DFT results

## Si2N2O in Cmc21, F on O's site, charge +1, Cs symmetry, atom: the defect's F, with 2 Si as neighbours
r²SCAN results
Si–F–Si bond angle: 153 deg